Compound; Symmetry; Functional; Minimum wavelength for anomalous GVD in a waveguide [nm]
SrSiN₂; #14; MPB, on r2SCAN+rVV10 with the gap of HSE06; 607
CaSnO₃; #148; MPB, on r2SCAN with the gap of HSE06; 608